Computed values

BiMg₂O₂(PO₄) (space group Pnma) was studied in r²SCAN shifted to the HSE06 gap+SOC, where its refractive index n along [100] at λ = 589 nm equals 1.83, its b-axis refractive index at 589 nm equals 1.93 and its c-axis refractive index at 589 nm equals 1.89. Hf₆AuBi₂ (space group P6̄2m) was studied in DFT-r2SCAN, where its shortest Hf–Au distance equals 2.71 Å and its shortest Hf–Bi distance equals 2.99 Å. NbNi₆Zn (space group P4/mmm) was studied in DFT-r2SCAN, where its shear modulus G equals 94.3 GPa, its Young's modulus equals 246 GPa, its ν equals 0.31, its volumetric mass density equals 9.23 g/cm³, its modulus of hydrostatic compression equals 212 GPa and its A^U equals 0.93. Rb2LiEuBr6 (space group Fm-3m) was studied in r²SCAN+rVV10, where its ΔEf equals -1.89 eV per atom. CeNBr (space group P4/nmm) was studied in r²SCAN+rVV10 shifted to the HSE06 gap, where its computed offset of the absorption onset above the band gap equals 0.01 eV, its absorption threshold for vertical transitions at α = 10 μm⁻¹ equals 2.56 eV, its direct contribution to the absorption coefficient at 589 nm equals 0.00 per μm and its η_max of an ideal 0.5 μm thick solar cell (direct transitions only) equals 12.0 %. Within r²SCAN+U, LaNiPoO6 (space group C2) is found to have a lanthanum electric field gradient (Vzz) of -11.6 ×10²¹ V/m², an EFG asymmetry parameter η at the La site of 0.31, a size of the La NMR quadrupolar coupling CQ of 57.6 MHz, a highest-frequency La NQR line of 12.2 MHz, a nickel electric field gradient (Vzz) of -5.53 ×10²¹ V/m² and an EFG asymmetry parameter η at the Ni site of 0.06. Within DFT-r2SCAN, CaPdPtGa2 (space group P4/nmm) is found to have a maximum ρλ over the transport axes of 23.2 ×10⁻¹⁶ Ω m². CsUS₃ (space group P6₃/mmc) was studied in r²SCAN+rVV10, where its largest local spin moment inside an integration sphere equals 1.16 μB and its energy of the lowest competing magnetic order relative to the lowest altermagnetic order equals -1.4 meV per magnetic atom. Cs2TlUCl6 (space group Pmmn) was studied in r²SCAN+U, where its cesium electric field gradient (Vzz) equals -3.01 ×10²¹ V/m², its EFG asymmetry parameter η at the Cs site equals 0.67, its size of the Cs NMR quadrupolar coupling CQ equals 0.249 MHz, its highest-frequency Cs NQR line equals 0.051 MHz, its thallium electric field gradient (Vzz) equals 4.51 ×10²¹ V/m² and its EFG asymmetry parameter η at the Tl site equals 0.80. Within r²SCAN shifted to the HSE06 gap, NaCeP₂S₆ (space group P1̄) is found to have a n(589 nm) at 47° from the b axis of 2.03, a refractive index n at 40° from [100] (λ = 589 nm) of 2.10 and a principal refractive index at 589 nm (axis inclined 34° to c) of 2.19. CaMg₂Pt₂ (space group P4/mbm) was studied in DFT-r2SCAN, where its maximum ρλ over the transport axes equals 21.0 ×10⁻¹⁶ Ω m². Rb₃Sc₂TiSe₆ (space group C2/m) was studied in r²SCAN+rVV10, where its mean Rb Bader volume equals 26.8 Å³, its mean Sc Bader volume equals 10.9 Å³, its mean Ti Bader volume equals 11.2 Å³ and its mean Se Bader volume equals 34.3 Å³.